{"formula": "a free-standing (100) film of 8 cation layers cut from tetragonal (P42/nmc) Hf0.5Zr0.5O2", "case": "indexed on a 3.6 × 3.6 × 5.2 Å cell, Hf and Zr in alternate planes, at +3% biaxial strain, bare", "xc": "HSE06 on r2SCAN+rVV10 geometries", "remark": "this method missed its lab check; it may have no barrier to the lower form; only metastable; the k-mesh can miss a band edge", "ionisation energy (from the bulk band edge, mean of both faces) [eV]": 7.76}
{"formula": "free-standing HfO2 slab (parent phase: monoclinic P21/c, orientation: (001), cation layers: 6)", "case": "both in-plane lattice parameters strained by -1.5%, bare faces", "xc": "r2SCAN+rVV10", "remark": "the same calculation in HSE06 missed its lab check; the k-mesh can miss a band edge", "ionisation energy (from the bulk band edge, mean of both faces) [eV]": 7.91}
{"formula": "T-phase (P42/nmc) ZrO2 (001) film with 6 layers of metal ions and vacuum on both sides", "case": "3.6 × 3.6 × 5.2 Å cell setting, +1.5% equibiaxial strain, adsorbate-free", "xc": "one-shot HSE06 on r2SCAN+rVV10 orbitals and geometries", "remark": "this method missed its lab check; it may have no barrier to the lower form; only metastable; the k-mesh can miss a band edge", "ionisation energy (from the bulk band edge, mean of both faces) [eV]": 8.58}